DFT results

MACE-MPA-0+D3(BJ) (machine-learned potential) gives ordered In0.75Ga0.25P (P-43m, no. 215) (-3% uniaxial strain parallel to [110]) a lowest zone-center optical phonon frequency (negative if imaginary) of 62.50 cm⁻¹.
DFT-PBEsol predicts that SnSi3C4 (P3m1) (+3% biaxial strain in the (0001) plane) has a lowest zone-center optical phonon frequency (negative if imaginary) of 116.0 cm⁻¹ and an orientationally averaged electronic relative permittivity εr,∞ of 8.013.
DFT-PBE gives hexagonal delafossite ScCuO2 ((0001) plane strained biaxially by -0.8%) a lowest zone-center optical phonon frequency (negative if imaginary) of 53.92 cm⁻¹ and an orientationally averaged electronic relative permittivity εr,∞ of 5.894.
PET-OMat-S+D3(BJ) (machine-learned potential) predicts that InGa3Se4 (P3m1) has a lowest zone-center optical phonon frequency (negative if imaginary) of 19.40 cm⁻¹.
PET-MAD-S 1.6 (machine-learned potential) gives NiZnGa2 (P-3m1) (at 4 GPa) a lowest zone-center optical phonon frequency (negative if imaginary) of 123.8 cm⁻¹.
DFT-PBEsol gives WAl (Cmmm, no. 65) a lowest zone-center optical phonon frequency (negative if imaginary) of 42.31 cm⁻¹.
PBEsol+D3 predicts that 1T-SnS2 (uniaxial [1-100] strain of +2%, laterally clamped) has a lowest zone-center optical phonon frequency (negative if imaginary) of 201.0 cm⁻¹.
MACE-MPA-0 (machine-learned potential) gives NbV3O8 (P2/m, no. 10) a lowest zone-center optical phonon frequency (negative if imaginary) of -98.09 cm⁻¹.
DFT-PBEsol predicts that LiTaTeO6 (Imma) has a lowest zone-center optical phonon frequency (negative if imaginary) of -241.8 cm⁻¹, an orientationally averaged electronic relative permittivity εr,∞ of 3.927 and an orientationally averaged refractive index in the long-wavelength limit of 1.982.
DFT-PBEsol gives thiospinel Co3S4 ((001) plane strained biaxially by +2.25%, remaining dimensions unchanged) a lowest zone-center optical phonon frequency (negative if imaginary) of 101.2 cm⁻¹.
DFT-PBE gives ordered In0.5Ga0.5Te (I222, no. 23) a lowest zone-center optical phonon frequency (negative if imaginary) of -53.27 cm⁻¹.
RPBE predicts that marcasite RuP2 has a lowest zone-center optical phonon frequency (negative if imaginary) of 186.7 cm⁻¹.
PET-OMat-S (machine-learned potential) predicts that W2CoNi (Pmmm, no. 47) has a lowest zone-center optical phonon frequency (negative if imaginary) of 73.55 cm⁻¹.
PET-OMAD-S (machine-learned potential) predicts that K4AgAlSn2 (C2/m, no. 12) has a lowest zone-center optical phonon frequency (negative if imaginary) of 29.90 cm⁻¹.
GFN1-xTB (tight binding) gives AlB3P4 (Imm2, no. 44) (remark: doubtful: it relaxed to a cell whose proportions differ from the given one's by over 8%) a lowest zone-center optical phonon frequency (negative if imaginary) of -281.0 cm⁻¹.
PET-MAD-S 1.6+D3(BJ) (machine-learned potential) predicts that Sn4S5Se3 (P3m1) has a lowest zone-center optical phonon frequency (negative if imaginary) of 17.66 cm⁻¹.
DFT (LDA) gives ZnO (P42/mnm, no. 136) a lowest zone-center optical phonon frequency (negative if imaginary) of 30.89 cm⁻¹.
optB88-vdW gives SrCl2 (Pnnm, no. 58) (constrained to the CaCl2 lattice) a lowest zone-center optical phonon frequency (negative if imaginary) of -37.37 cm⁻¹.
AM05 predicts that BaCd2S3 (Cmmm, no. 65) has a lowest zone-center optical phonon frequency (negative if imaginary) of -35.32 cm⁻¹.
DFT-r2SCAN predicts that β-Si3N4 (P63/m, no. 176) (-1% uniaxial strain parallel to [1-100]) has a lowest zone-center optical phonon frequency (negative if imaginary) of 181.5 cm⁻¹.
r2SCAN+rVV10 gives 2H-MoTe2 (P63/mmc) (-1% uniaxial strain along [11-20]) a lowest zone-center optical phonon frequency (negative if imaginary) of 23.58 cm⁻¹.
PET-OMAD-S (machine-learned potential) predicts that ReSeO6 (P6/mmm, no. 191) has a lowest zone-center optical phonon frequency (negative if imaginary) of -274.7 cm⁻¹.
PET-OMAD-S (machine-learned potential) gives BaSe3 (P-421m, no. 113) a lowest zone-center optical phonon frequency (negative if imaginary) of 57.55 cm⁻¹.
SevenNet-l3i5 (machine-learned potential) gives GeZnO2 (Pmc21, no. 26) (remark: doubtful: it relaxed to a cell whose proportions differ from the given one's by over 8%) a lowest zone-center optical phonon frequency (negative if imaginary) of 56.70 cm⁻¹.
DFT (LDA) gives TiN ((001) plane strained biaxially by +1.5%) a lowest zone-center optical phonon frequency (negative if imaginary) of 507.5 cm⁻¹.
DFT-r2SCAN gives WMo2 (P-3m1, no. 164) ((0001) plane strained biaxially by -0.5%) a lowest zone-center optical phonon frequency (negative if imaginary) of 185.2 cm⁻¹.
PET-MAD-S 1.6 (machine-learned potential) predicts that WTiC2 (Pmm2, no. 25) has a lowest zone-center optical phonon frequency (negative if imaginary) of 189.3 cm⁻¹.
When unstrained SiO2 (quartz (amethyst), P3121) is measured, the size of the birefringence is 0.009 (single crystal). When unstrained SiO2 (quartz, P3121) is measured, the refractive index is 1.55 (average index). When unstrained SiO2 (α-quartz, P3121) is measured, the electronic permittivity is 2.4. DFT-PBE gives quartz (SiO2) (P3221, no. 154) (uniaxial [0001] strain of +3%, laterally clamped) a lowest zone-center optical phonon frequency (negative if imaginary) of 102.0 cm⁻¹, an orientationally averaged electronic relative permittivity εr,∞ of 2.384, an orientationally averaged refractive index in the long-wavelength limit of 1.544 and an extraordinary minus ordinary refractive index of 0.018.
PET-OMat-S (machine-learned potential) gives PdMnTe2Se2 (P2/m, no. 10) a lowest zone-center optical phonon frequency (negative if imaginary) of 68.39 cm⁻¹.
PET-OMAD-S (machine-learned potential) predicts that Ca6As2Cl3Br3 (Pmmm) has a lowest zone-center optical phonon frequency (negative if imaginary) of 29.46 cm⁻¹.
SevenNet-0 (machine-learned potential) predicts that Cs2LiSbBr6 (P4/mmm) has a lowest zone-center optical phonon frequency (negative if imaginary) of -75.13 cm⁻¹.
DFT-PBEsol gives MgCuO2 (R-3m, no. 166) a lowest zone-center optical phonon frequency (negative if imaginary) of 142.1 cm⁻¹.